DFT results

## rhombohedral HfGe2Si3N8 in R-3m, No. 166, neutral N self-interstitial, 28-atom supercell
HSE06 results
largest shift of a host atom: 0.520 Å

## trigonal Bi2PtSc6 in P31m, No. 157, neutral Pt self-interstitial, 27-atom supercell
r2SCAN results
largest shift of a host atom: 0.509 Å

## monoclinic GaIn7P7Sb in Cm, No. 8, neutral P self-interstitial, 32-atom supercell
r2SCAN results
largest shift of a host atom: 0.954 Å

## triclinic V4CaO8 in P1, No. 1, neutral O self-interstitial, 26-atom supercell
r2SCAN results
remark: doubtful: the cells may differ in a second way, such as a distortion that only some of them made, so their differences needn't come from the stated change
largest shift of a host atom: 1.347 Å

## monoclinic CdLiCsO2 in C2/m, No. 12, neutral H in an interstitial position, 30-atom supercell
r2SCAN results
largest shift of a host atom: 0.433 Å

## cubic FeLaBa2O6 in Fm-3m, No. 225, neutral O self-interstitial, 30-atom supercell
r2SCAN results
remark: not the ground state
largest shift of a host atom: 0.337 Å

## orthorhombic AlCu3Ca4 in Pmm2, No. 25, neutral Al vacancy defect, 32-atom supercell
r2SCAN results
largest shift of a host atom: 0.218 Å

## triclinic La5B2N4O2 in P-1, No. 2, neutral B vacancy defect, 26-atom supercell
r2SCAN results
largest shift of a host atom: 0.380 Å

## Zr2Ru3In in P4/mmm, neutral C interstitial, 24-atom cell
r2SCAN results
largest shift of a host atom: 0.209 Å

## tetragonal VNbTi in P4/nmm, No. 129, neutral O in an interstitial position, 24-atom supercell
r2SCAN results
largest shift of a host atom: 0.331 Å

## tetragonal HgCdMgTe3 in P-4m2, No. 115, neutral Hg self-interstitial, 24-atom supercell
r2SCAN results
largest shift of a host atom: 1.929 Å

## tetragonal BiSn2Pt9 in P4/mmm, No. 123, neutral C in an interstitial position, 24-atom supercell
r2SCAN results
largest shift of a host atom: 0.992 Å

## tetragonal Fe2Na2OSe2 in I4/mmm, No. 139, neutral Fe self-interstitial, 35-atom supercell
PBEsol results
largest shift of a host atom: 0.372 Å

## rhombohedral Ca2AsI in R-3m, No. 166, neutral I self-interstitial, 28-atom supercell
r2SCAN results
largest shift of a host atom: 0.727 Å

## cubic HfScBa2O6 in Fm-3m, No. 225, neutral O self-interstitial, 30-atom supercell
r2SCAN results
largest shift of a host atom: 0.680 Å

## 4H-SiC in P63mc, No. 186, neutral Co in an interstitial position, 72-atom supercell
r2SCAN results
largest shift of a host atom: 0.120 Å

## monoclinic Ga6PAs2Sb3 in Cm, No. 8, neutral Sb self-interstitial, 36-atom supercell
r2SCAN results
largest shift of a host atom: 0.930 Å

## tetragonal Mg2Sr2SiGe in P4mm, No. 99, neutral N in an interstitial position, 24-atom supercell
r2SCAN results
largest shift of a host atom: 0.396 Å

## orthorhombic Sc7Ge2Te2 in Imm2, No. 44, neutral Ge self-interstitial, 33-atom supercell
r2SCAN results
largest shift of a host atom: 0.562 Å

## orthorhombic InBr in Cmcm, No. 63, neutral Li in an interstitial position, 24-atom supercell
PBEsol results
largest shift of a host atom: 0.364 Å

## orthorhombic Pd3V13 in Amm2, No. 38, neutral vanadium vacancy defect (site 2 of 7), 32-atom supercell
r2SCAN results
largest shift of a host atom: 0.086 Å

## hexagonal NiY2Si3 in P6/mmm, No. 191, neutral B in an interstitial position, 24-atom supercell
r2SCAN results
largest shift of a host atom: 0.210 Å

## GeO2 in Pna21, neutral H interstitial, 24-atom cell
r2SCAN results
largest shift of a host atom: 0.245 Å

## tetragonal Rh2CaGe2 in I4/mmm, No. 139, neutral Ge self-interstitial, 25-atom supercell
r2SCAN results
largest shift of a host atom: 0.565 Å

## monoclinic Ga4Ba3Si2 in C2/m, No. 12, neutral Si self-interstitial, 27-atom supercell
r2SCAN results
largest shift of a host atom: 1.177 Å

## hexagonal Ga3Hf5 in P63/mcm, No. 193, neutral Ga self-interstitial, 32-atom supercell
r2SCAN results
largest shift of a host atom: 0.231 Å

## tetragonal Al2GaInP4 in I-4, No. 82, neutral P self-interstitial, 32-atom supercell
r2SCAN results
largest shift of a host atom: 1.141 Å

## RhPd3 in Pm-3m, neutral H interstitial, 32-atom cell
r2SCAN results
largest shift of a host atom: 0.037 Å

## rhombohedral Ga8P3As5 in R3m, No. 160, neutral O in an interstitial position, 48-atom supercell
r2SCAN results
largest shift of a host atom: 0.480 Å

## monoclinic WNb3SeTe7 in Cm, No. 8, neutral Te self-interstitial, 36-atom supercell
r2SCAN+rVV10 results
largest shift of a host atom: 1.717 Å

## monoclinic NiCo3Ru2 in Pm, No. 6, neutral B in an interstitial position, 36-atom supercell
r2SCAN results
largest shift of a host atom: 0.172 Å

## cubic ZnCdS2 in F-43m, No. 216, neutral S self-interstitial, 32-atom supercell
HSE06 results
largest shift of a host atom: 1.123 Å